Calculated properties

cubic tantalum [Im-3m], Hf_Ta at the (112) CTB, with an in-plane translation away from the ideal structure; r²SCAN; hafnium Bader net charge at the nearest site to the fault plane 0.93 e; d$_{min}$(Hf–X) at the site nearest the fault plane, X = any neighboring atom 2.859 Å; net atomic charge of Hf from Bader analysis, far from the fault 0.94 e; distance between Hf and its closest neighboring atom, far from the fault 2.917 Å; relaxation volume far from the fault 3.4 Å³
hydroxyl-covered monoclinic HfO$_2$(-111) with OH densities of 2.3 nm⁻² (terminal) and 2.3 nm⁻² (bridging), surface Hf atom (bonded to 6 O, and to O of the adsorbate; 2.0 Å below the adsorbate-free surface's top heavy atom) beside intact adsorbed acetone, surface concentration Γ = 0.76 nm⁻²; r2SCAN on r2SCAN+rVV10 geometries (remark: a bond of the surface opens); ground-state Bader charge of Hf 2.65 e; atoms-in-molecules (AIM) charge on Hf with the core vacancy present and its charge counted 2.80 e
an extra Hf atom in amorphous WN, relaxed from the largest voids, mean over sites; r²SCAN (remark: a learned potential made the glass); net atomic charge of Hf from Bader analysis, saddle point of the easiest hop 2.12 e; QTAIM atomic volume of Hf at the saddle point of the hop with the smallest migration barrier 11.8 Å³; Hf magmom at the transition state of the easiest hop 0.0 μ_B; shortest interatomic distance to Hf at the saddle point of the minimum-barrier jump 2.12 Å
clean TiN(100), Hf atom (bonded to 4 O, and to N of the surface) of intact adsorbed Hf(OMe)4, surface concentration Γ = 0.86 nm⁻²; r2SCAN on r2SCAN+rVV10 geometries; ground-state Bader charge of Hf 2.37 e; atoms-in-molecules (AIM) charge on Hf with the core vacancy present and its charge counted 2.20 e; gain in QTAIM electron population of the adsorbate due to the core hole (exaggerates the charge transfer) 1.03
hafnon (hafnium silicate), substitutional phosphorus impurity at the silicon site, charge +1, atom: Hf with 8 O at 2.10 to 2.35 Å, 3.0 Å from the defect; r²SCAN; ground-state Bader charge of Hf 2.74 e; change in Hf Bader charge relative to the perfect crystal 0.00 e
TaN(001)/a-HfO$_2$/TaN(001) (+4.8 O/nm²), Hf atom (bonded to 7 O at 2.00 to 2.44 Å; 4.9 Å into the amorphous HfO2 from the electrode's outer plane) in a stack; r²SCAN (remark: one small model of the interface; the stack has a lower, rebuilt form); ground-state Bader charge of Hf 2.69 e
α-cristobalite SiO2(101) with 4.9 single silanols per nm², Hf atom (in C8H14HfNO; bonded to O, N and 5 C, and to O of the surface) of the adsorbed product of the step O-Hf(C5H5)(NMe2)2* + MeOH → O-Hf(C5H5)(NMe2)(OMe)* + HNMe2 (earlier: HfCp(NMe2)3 binds at O-H and loses NMe2 as HNMe2), coverage 0.61 per nm²; r2SCAN on r2SCAN+rVV10 geometries (remark: the product may have lower forms); ground-state Bader charge of Hf 2.40 e; atoms-in-molecules (AIM) charge on Hf with the core vacancy present and its charge counted 2.43 e; gain in QTAIM electron population of the adsorbate due to the core hole (exaggerates the charge transfer) 0.19
(001)-oriented monoclinic HfO$_2$ between two (111)-oriented TiN electrodes, Hf atom (bonded to 7 O at 2.01 to 2.30 Å; 5.5 Å into the monoclinic HfO2(001) from the electrode's outer plane) in a stack; r²SCAN (remark: one small model of the interface); ground-state Bader charge of Hf 2.71 e